Calculated properties

According to BLYP, ScNi3Ga2 (P63/mmc) has a calculated band gap of 0.00 eV.
At the optPBE-vdW level, C10H11NTe (P-1) (at 2 GPa) shows a calculated band gap of 2.58 eV.
According to AM05, Co4Cu3Ni5 (Pmm2) has a density of states N(E) averaged over approximately EF ± 0.4 eV of 1.365 states/eV per atom, a spin polarization near the Fermi level of -64.71 % and a largest atomic spin magnetic moment of 1.673 μ_B.
At the rVV10 level, C20H18N4 (P-1) shows a lattice parameter along the a axis of 5.815 Å, a lattice constant b of 8.065 Å, a lattice parameter c of 8.712 Å, a density of 1.335 g/cm^3 and a mean distance to the closest neighbouring atom of 1.153 Å.
At the r²SCAN level, Nb5NiPtTi (Pmm2) ((100) in-plane biaxial strain of -0.75%) shows an average volume per atom of 16.4 Å³/atom.
At the r²SCAN level, SnSiO4 (Pmma) shows an energy relative to the ordered F-43m structure of 33.22 meV atom⁻¹.
According to r²SCAN, Ag5Pd4 (C2/m) ((001) in-plane biaxial strain of -0.75%) has an average volume per atom of 16.1 Å³/atom.
According to GGA-PBEsol, Fe5Ge (P-3m1) ((11-20) in-plane biaxial strain of +0.5%) has a lattice parameter along the a axis of 3.988 Å, a lattice parameter c of 4.902 Å, a density of 8.692 g/cm^3, a mean distance to the closest neighbouring atom of 2.419 Å, a minimum first-shell coordination distance d_min of Fe of 2.408 Å and a distance from Fe to its farthest first-shell neighbor of 2.879 Å.
According to r²SCAN, hcp Cu has a lowest optical phonon frequency at Γ (imaginary shown as negative) of 115.0 cm-1.
At the SCAN+rVV10 level, Cl5N2P (P1) shows an average volume per atom of 25.4 Å³/atom.
According to r²SCAN, AlMg2Si2 (Immm) (under uniaxial strain of +0.8% in the [010] direction) has an average volume per atom of 18.0 Å³/atom.
According to HISS, AsCs2Mg4Rb2Sb3 (I4mm) (at the lattice parameters of Cs2K2Mg4Sb3As) has a conduction-band effective mass of 0.30 m0.
At the BLYP level, Al4MnRh2 (P4/mmm) shows a density of states N(E) averaged over approximately EF ± 0.4 eV of 0.498 states/eV per atom and a largest atomic spin magnetic moment of 2.047 μ_B.
At the GGA-PBEsol level, beta-HgS (F-43m) (+3.6% uniaxial strain along [110], other dimensions held) shows a strain energy Es of 8.655 meV atom⁻¹ and a uniaxial tensile stress (negative in compression) of 3.052 GPa.
At the LDA level, F3P (P63) (at 2 GPa) (remark: doubtful) shows a harmonic average of the effective mass of holes over crystal directions of 9.209 m0.
According to HISS, Ir5Pd (P4/mmm) has a density of states N(E) averaged over approximately EF ± 0.2 eV of 0.684 states/eV per atom.
At the HSE level, Ir2B3 (P63/mmc) shows a bulk modulus of 315 GPa.
At the LDA level, CdPb2S3 (I4/mmm) ((110) in-plane biaxial strain of +1.5%) shows a strain energy Es of 5.047 meV atom⁻¹ and a mean in-plane stress σ∥ (positive = tensile) of 2.224 GPa.
At the r²SCAN level, NpSbTe (P4/nmm) shows an average volume per atom of 29.2 Å³/atom.
At the GGA-PBEsol level, AlCr3Pt12 (P4/mmm) shows a lattice parameter along the a axis of 3.866 Å, a lattice parameter c of 15.46 Å, a density of 18.14 g/cm^3 and a mean distance to the closest neighbouring atom of 2.725 Å.
According to SCAN+rVV10, Fe3Ge (Pm-3m) (under uniaxial strain of -1% in the [001] direction) has a magnetic moment of 1.92 Bohr magnetons per atom. As measured, unstrained Fe3Ge (cubic L1_2 (ε1), Pm-3m) has a saturation moment per atom of 1.65 μB (0 K).
According to SG4, chalcopyrite P2SnZn (I-42d) ((110) in-plane biaxial strain of +1%) has a strain energy Es of 1.966 meV atom⁻¹ and a mean in-plane stress σ∥ (positive = tensile) of 1.482 GPa.
According to SevenNet-l3i5 (machine-learned potential), Cd2Mg2SeTe3 (P3m1) has a c44 of 11.15 GPa, a Poisson's ratio (Hill) of 0.345, an isotropic aggregate VP of 3.376 km s⁻¹, a transverse acoustic velocity vT in polycrystalline form of 1.641 km s⁻¹ and a Debye temperature (elastic) of 170.1 K.
At the SevenNet-0 (machine-learned potential) level, GaNb6Ni (Pm-3) shows a ΔHf of -0.10 eV atom⁻¹.
At the HISS level, BaCa2Sn (Cmcm) ((001) in-plane biaxial strain of +0.8%) shows an average volume per atom of 41.2 Å³/atom.
According to LDA, BIn3P4 (Amm2) has an average volume per atom of 21.0 Å³/atom.
At the AM05 level, C4SiTaTi2 (P3m1) (-4.5% biaxial (10-10) strain at constant perpendicular cell length) shows a density of states N(E) averaged over approximately EF ± 0.2 eV of 0.268 states/eV per atom.
At the GGA-PBEsol level, CCr2Ga MAX phase (-3% biaxial (0001) strain at constant perpendicular cell length) shows a calculated band gap of 0.00 eV. In experiments on unstrained CCr2Ga (Cr2AlC type, P63/mmc), the band gap is 0 eV (a metal, no gap).
At the SevenNet-0 (machine-learned potential) level, Co3Pt4Cu5 (P3m1) shows an average volume per atom of 13.2 Å³/atom.
At the mBEEF level, Fe2OY (Imma) (remark: doubtful: the cells may be in different spin or electronic states, so their differences needn't come from the stated change) shows a density of states N(E) averaged over approximately EF ± 0.2 eV of 0.781 states/eV per atom, a spin polarization near the Fermi level of 25.02 % and a largest atomic spin magnetic moment of 2.084 μ_B.
At the GGA-PBEsol level, MoMn2Al5 (I4/mmm) (-4.5% uniaxial strain along [100]) shows a magnetic moment of 0.51 Bohr magnetons per atom.
According to rev-vdW-DF2, BiF5N2 (Immm) ((100) in-plane biaxial strain of +3%) has an average volume per atom of 18.9 Å³/atom.